## parallel-plate capacitor of wurtzite-type Al0.67Sc0.33N(0001) with both Pt(111) plates grounded, 8 cation planes thick, ordered alloy with zigzag chains of the rarer cation, fcc Pt strained to fit the film, abrupt single-domain model, with Hf in place of all the outermost cations at its top interface
TASK on r²SCAN+rVV10 geometries results
remark: not checked against measurements
ΔΦ_Bn (mean of top and bottom interfaces, up minus down polarization): -1.06 eV

## short-circuited Ir/PbZr0.5Ti0.5O3/Ir heterostructure (tetragonal P4mm film, all layers (001)-oriented), 16 cation planes thick, ending in (Zr,Ti)O2 below and PbO above, ordered alloy, fcc Ir strained to fit the film, abrupt single-domain model
LDA on r²SCAN+rVV10 geometries results
remark: not checked against measurements; a band edge is near the Fermi level in r2SCAN+rVV10, so carriers may spill into the film
ΔΦ_Bn (mean of top and bottom interfaces, up minus down polarization): 0.39 eV

## orthorhombic (Pca2_1) HfO2(111) ferroelectric capacitor with Ru(0001) electrodes at zero bias, 6 cation planes thick, hcp Ru strained to fit the film, abrupt single-domain model, polarization counted from cubic fluorite, with 1/2 O removed and 1/2 N added for each outermost cation at its top interface
r²SCAN+rVV10 results
remark: not checked against measurements
ΔΦ_Bn (mean of top and bottom interfaces, up minus down polarization): -0.20 eV
energy difference between the two polarisation directions (upward minus downward): -0.22 J/m²
top-electrode voltage needed to cancel the built-in energy bias between the two polarities, to first order: 0.33 V

## polar Pca2_1 Hf0.5Zr0.5O2(001) slab between the O faces of two IrO2(100) electrodes shorted together, 8 cation planes thick, ordered alloy, rutile IrO2 strained to fit the film, abrupt single-domain model, polarization counted from cubic fluorite, with 1/2 O added and 1/2 H added for each outermost cation at its top interface
PBEsol on r²SCAN+rVV10 geometries results
remark: not checked against measurements; sensitive to spin
ΔΦ_Bn (mean of top and bottom interfaces, up minus down polarization): 0.89 eV

## polar Pca2_1 Hf0.5Zr0.5O2(001) slab between the Ti faces of two TiN(111) electrodes shorted together, 8 cation planes thick, ordered alloy, rock-salt TiN strained to fit the film, abrupt single-domain model, polarization counted from cubic fluorite, with La in place of all the outermost cations and 1/2 O removed for each outermost cation at its top interface
r²SCAN+rVV10 results
remark: not checked against measurements; sensitive to spin
ΔΦ_Bn (mean of top and bottom interfaces, up minus down polarization): -0.13 eV

## parallel-plate capacitor of wurtzite-type AlN(0001) with both Pt(111) plates grounded, 8 cation planes thick, fcc Pt strained to fit the film, abrupt single-domain model, with 1/3 N added for each outermost cation at its top interface
PBEsol on r²SCAN+rVV10 geometries results
remark: not checked against measurements; an electrode reconstructed
ΔΦ_Bn (mean of top and bottom interfaces, up minus down polarization): 0.20 eV
energy difference between the two polarisation directions (upward minus downward): 0.14 J/m²

## a shorted capacitor of polar (Pca21) Hf0.5Zr0.5O2 (001) between O-ended RuO2(100) electrodes, 8 cation planes thick, ordered alloy, rutile RuO2 strained to fit the film, abrupt single-domain model, polarization counted from cubic fluorite, with 1/2 O added and 1/2 H added for each outermost cation at its top interface
LDA on r²SCAN+rVV10 geometries results
remark: not checked against measurements; sensitive to spin
ΔΦ_Bn (mean of top and bottom interfaces, up minus down polarization): 0.70 eV